DFT results

monoclinic RbTlSb2S4 (No. 5) by r2SCAN (remark: without LO-TO splitting) => top zone-centre optical mode 335 cm^-1
cubic VCoSi (No. 216) by PBEsol => calculated min. direct gap 1.034 eV
trigonal In2GaPSb2 (No. 156) by PET-OMat-S (machine-learned potential) => minimum optical phonon frequency ω_min at the Γ point (imaginary modes negative) 30.76 cm^-1, mean κ_lat (T = 300 K) 8.904 W/mK, lattice thermal conductivity perpendicular to the c axis at 300 K 9.014 W/mK, c-axis phonon thermal conductivity κ_ph at T = 300 K 8.685 W/mK, average lattice thermal conductivity of the isotopically pure crystal at 300 K 8.975 W/mK
tetragonal Ba3Lu2O6 (No. 139) by r2SCAN+D3(BJ)-ATM => ε_s 21.9